First-principles data

Task: estimate the DFT-r2SCAN result for an added Pb atom in organosilicate glass (SiCOH), methyl-to-silicon ratio 2:3 (q = 0, ensemble mean over amorphous models, lowest-energy site in each) (remark: the glass is a bond-switching model).
Answer: electrons lost by Pb according to Bader charge analysis 0.87 e and total spin moment of the cell 0 μ_B

Q: What does HSE06//r2SCAN+rVV10 give for the removal of one surface atom as H2O(g) on initially clean MgO(100) with 5.7 adsorbed HCl molecules per nm² (A = 1.41 nm² per surface cell) (remark: not checked against measurements; a rebuilt layer, which a real surface needn't reach; an upper bound)?
A: The energy required for removal at the least strongly held site found, any ligands being taken from the surface is 2.05 eV.

Q: What does r2SCAN-D4//ωB97X-D3(BJ) give for the gas-phase dissociative electron attachment e⁻ + ZrCl4(PMe3) → ZrCl3(PMe3) + Cl⁻ (remark: not checked against measurements)?
A: The thermochemical onset at 0 K is 1.12 eV.

Task: estimate the HSE06-D3(BJ)//r2SCAN+rVV10 result for H2 adsorbed on AlN(0001), with NH2 on three in four of the top Al atoms and NH3 on the rest, carrying the product of N-H* + MoCl5 → N-MoCl4* + HCl (1.00 nm² cell) (remark: not checked against measurements; the polar slab has an unscreened field; the precursor's own reaction is doubtful).
Answer: adsorption energy of the intact molecule, negative when bound -0.02 eV

Q: What does DFT-r2SCAN give for the 180° domain wall on the (31-40) plane in wurtzite InN (IDB* model, kink interval 3½ cells, step mechanism: kink motion) (remark: not checked against measurements; one structure has almost no gap)?
A: The E_DW is 231 mJ/m² and the domain-wall migration barrier per unit area is 98.6 mJ/m².

Task: estimate the r2SCAN+rVV10//rev-vdW-DF2 result for SiI2OC(CH3)(CHC(CH3)(O))(ads) → acac(ads) + SiI2(ads) on NiSi(111) (Ni/Si-terminated) (acac: acetylacetonate) (remark: the same calculation in rev-vdW-DF2 missed its lab check).
Answer: energy barrier for the surface reaction from the adsorbed initial state 0.95 eV

Q: What does HSE06 on r2SCAN geometries give for an O atom (bonded to 1 In, 1 Ga and 2 Zn; 3.20 Å from the defect) at interstitial H (charge +1; as a hydroxyl; nearest metals Zn at 2.5 Å, Zn at 2.6 Å, In at 2.8 Å, Zn at 2.9 Å and Zn at 3.0 Å) in a-InGaZnO (In:Ga:Zn = 2:1:2) (remark: such values missed their lab check; a learned potential made the glass)?
A: The ¹⁷O quadrupole coupling C_Q (eQV_zz/h) is 1.44 MHz.

Task: estimate the ωB97M-V//ωB97X-D3(BJ) result for the gas-phase reaction HfCl4 + SiH3OH → Hf(OSiH3)Cl3 + HCl (second reactant: a molecular model of a lone silanol, in its smallest model; surface modeled: silica).
Answer: κ_Eck at 100 °C for the highest-lying TS 1, κ_Eck at 200 °C for the highest-lying TS 1, κ_Eck at 300 °C for the highest-lying TS 1 and κ_Eck at 400 °C for the highest-lying TS 1

Q: What does PBEsol ΔSCF on r2SCAN+rVV10 geometries give for a Mo atom (in MoO2; bonded to 2 O, and to 2 O of the surface) of the adsorbed product of the step O-H* + O-MoO2Cl* → (O)2MoO2* + HCl (earlier: MoO2Cl2 binds at O-H and loses Cl as HCl) on InGaZnO4 (amorphous, 6.9 surface OH per nm²) (coverage = 0.86/nm2) (remark: its lab check passed, but had no case like this; one small patch, and a learned potential made the glass; the surface is metastable, as it has a lower form; its calibration, in a metal, may not carry over; the product may have lower forms; less sure, as electrons probably drifted into a level that the hole pulls down; functionals disagree widely; less sure for a transition metal in a compound)?
A: The Mo 3d5/2 core-level binding energy (CLBE, from the surface's pre-adsorption vacuum level, aligned to one measured peak) is 236.42 eV.

Q: What does B2GP-PLYP-D3(BJ)//ωB97X-D3(BJ) give for the gas-phase dissociative electron attachment e⁻ + W(C6H6)(CO)3 → W(CO)3⁻ + C6H6 (remark: not checked against measurements)?
A: The thermochemical onset at 0 K is 1.70 eV.

Task: estimate the optB88-vdW//r2SCAN+rVV10 result for MoCl5 adsorbed on a full inhibitor layer of 1,2-ethanedithiol (bound by ethanedithiol + NH2* → C2H5S2* + NH3; 3.4 per nm²) on amorphous Si3N4 with 4.3×10¹⁴ cm⁻² NH2 and 4.3×10¹⁴ cm⁻² NH (slab cell with a surface area of 1.16 nm²) (remark: not checked against measurements; one patch of a glass that a learned potential made; the reference layer relaxed to a lower form; the slab has a lower form).
Answer: adsorption energy of the intact molecule, negative when bound -1.18 eV

Task: estimate the DFT (LDA) result for Zn/Hf co-doped rocksalt AlN with 8.33% Zn and 8.33% Hf on the cation sites (relaxed lattice parameters and positions (zero stress), one Al40Zn4Hf4N48 SQS, no configurational averaging) (remark: the same calculation in r2SCAN+rVV10 missed its lab check).
Answer: relative energy with respect to the wurtzite phase 191.6 meV per formula unit

Q: What does RPBE on rescaled r2SCAN geometries give for a free-standing 1.88 nm thick (110) film of scandium trialuminide in Pm-3m, no. 221 (13 atomic layers, Al-terminated on both sides, T = 300 K, transport along [1-10]) (remark: not checked against measurements)?
A: The ballistic Landauer conductance per unit width at μ − E_F = -0.2 eV is 9.06 G₀/nm, the ballistic Landauer conductance per unit width at μ − E_F = -0.1 eV is 9.59 G₀/nm, the ballistic Landauer conductance per unit width at μ − E_F = +0.1 eV is 10.5 G₀/nm and the ballistic Landauer conductance per unit width at μ − E_F = +0.2 eV is 11.1 G₀/nm.

Task: estimate the a collision-limit estimate on CCSD(T)//PBE0-D3(BJ) result for the gas-phase reaction ZrEt3 → ZrEt2 + Et (remark: not checked against measurements; a ground state's spin is unsure).
Answer: upper-bound log10 k(p→∞) at 200 °C, with k in s⁻¹ -12.4, upper-bound log10 k(p→∞) at 300 °C, with k in s⁻¹ -7.0 and upper-bound log10 k(p→∞) at 400 °C, with k in s⁻¹ -3.3

Q: What does rev-vdW-DF2 give for the reaction Rh(acac)(CO)2* → Rh(CH3C(O)CHC(CH2)O)(CO)2* + H* on Rh(111) precovered with 10.2 H per nm² (1.57 nm² cell, acac: acetylacetonate)?
A: The C-H bond length in the transition state (breaking bond) is 1.43 Å, the imaginary frequency of the transition state (magnitude, rigid slab) is 728 1/cm, the net adsorbate charge at the transition state from Bader analysis is -0.30 e and the ZPE correction to E_a,fwd is -0.16 eV.

Q: What does DFT-PBEsol give for perovskite-structured GdScO3 (film orientation: (001), biaxial strain: +1%, SG: P21/m, axes: pseudocubic, a ≤ b) (remark: the same calculation in PBEsol on the r2SCAN+rVV10 structure missed its lab check)?
A: The ε_∞ along a is 4.92, the b-axis optical permittivity is 4.66 and the high-frequency dielectric constant along c is 4.93.